Mn2Ga2Si(10-10) (space group P-3m1), 10.4 Å slab by r2SCAN+rVV10 => surface formation energy 1.7 J/m^2
Rh3Co4(11-20) (space group R-3m), 6.5 Å slab by DFT-PBEsol => surface formation energy 2.7 J/m^2
AgCuHgSiS4(100) (space group I-4), 13.8 Å slab by DFT-r2SCAN => surface formation energy 0.7 J/m^2
PdRhSe3(10-10) (space group R-3), 7.3 Å slab by r2SCAN+SOC (remark: doubtful: it includes the strain energy of another functional's geometry) => surface formation energy 0.7 J/m^2